[HSE06] La3Ag3In in P-1, (001) surface, 14.6 Å film: computed energy band gap = 0.00 eV
[MACE-MPA-0 (machine-learned potential)] GeLaRh in P6₃/mmc: formation enthalpy = -0.89 eV per atom
[optPBE-vdW] Pb₃S₃Se₂Sn₂ in I4mm: computed direct band gap = 0.321 eV
[r2SCAN] SrAg2BiF8 in P-1, neutral F vacancy (next to 1 Ag, 1 Bi and 1 Sr), 36-atom cell: avg. 1NN radial relaxation around the defect (+ outward, − inward) = 0.139 Å, displacement d_max of the most displaced host atom = 0.430 Å
[HSE03] CoMg₆Sn₂ in P6̄2m, gold substituting for magnesium (13-fold site), site fraction 1/18: density of states within about 0.4 eV of the Fermi energy = 0.299 states/eV per atom
[PBEsol] Ba₂Rh (112̄0) surface in P3̄m1, 6.6-Å-thick slab: surface formation energy = 0.43 J/m²
[r2SCAN+D3(BJ)-ATM] Y3Zn2Al3 in Cmcm, (010) surface, 10.5 Å film: surface formation energy = 1.15 J/m²
[r2SCAN] As₂O₆Pd in P3̄1m: density of states within about 0.2 eV of the Fermi energy = 0.442 states/eV per atom
[HSE06] BCuSe₂ in Pna2₁: cell parameter a = 6.121 Å, unit-cell parameter b = 7.433 Å, c-axis length = 5.986 Å, theoretical density = 5.665 g/cm³, mean distance to the closest neighbouring atom = 2.139 Å, shortest interatomic distance d_min = 2.052 Å
[r2SCAN+D3(BJ)] Cu₂MgS₄Si in Pmn2₁, tantalum substituting for magnesium, site fraction 1/4: total spin moment ms of the cell = 1 Bohr magnetons, maximum local spin moment = 0.539 Bohr magnetons
[LDA] Y3Sc2 in C2/c: density of states within about 0.2 eV of the Fermi energy = 1.900 states/eV per atom
[r2SCAN+rVV10] BaMnO₈S₂ in R3̄: maximum local spin moment = 4.463 Bohr magnetons
[OFR2] Hf2Pt9Bi in P4/mmm, neutral Hf-on-Pt antisite (site 3 of 4), 24-atom cell: density of states within about 0.4 eV of the Fermi energy = 0.490 states/eV per atom
[LDA] Cr₃N₂ (0001) surface in R3̄c, 7.1-Å-thick slab: density of states within about 0.2 eV of the Fermi energy = 0.972 states/eV per atom
[vdW-DF-C09] TaAg2 in P6/mmm: density of states within about 0.4 eV of the Fermi energy = 0.375 states/eV per atom
[rev-vdW-DF2] Pd₃Se₂ in Cmcm, sulfur substituting for selenium (8-fold site), site fraction 1/12: substitution energy E_sub = 0.02 eV